{"compound": "Fe₂C", "space_group": "Pnnm, orthorhombic", "measured": "Fe2C (ε): saturation moment per atom = 1.15 μB", "method": "r2SCAN meta-GGA", "net magnetic moment [μB per atom]": 1.22}
{"compound": "FePdNi₄", "space_group": "P3̄m1, trigonal", "system": "1:1 superlattice", "method": "r2SCAN meta-GGA", "net magnetic moment [μB per atom]": 1.00}
{"compound": "Ni₄Au", "space_group": "Immm, orthorhombic", "method": "DFT (PBEsol)", "net magnetic moment [μB per atom]": 0.45}
{"compound": "HfCo₄Zn", "space_group": "F4̄3m, cubic", "method": "DFT-LDA", "remark": "doubtful", "net magnetic moment [μB per atom]": 0.43}
{"compound": "Co₂NiPtCu₆", "space_group": "Pm, monoclinic", "method": "HSE06 hybrid DFT", "net magnetic moment [μB per atom]": 0.46}
{"compound": "IrCo₂Ni₂", "space_group": "P4/m, tetragonal", "system": "1:1 superlattice", "method": "PBEsol+SOC", "net magnetic moment [μB per atom]": 0.89}
{"compound": "CaMnO2", "space_group": "P4/mmm", "system": "1 + 1 superlattice", "method": "r2SCAN+SOC", "remark": "not the ground state", "net magnetic moment [μB per atom]": 1.25}
{"compound": "FeNiZn₄CdAg", "space_group": "Pmm2, orthorhombic", "system": "2:2 superlattice", "method": "SOGGA", "remark": "doubtful", "net magnetic moment [μB per atom]": 0.30}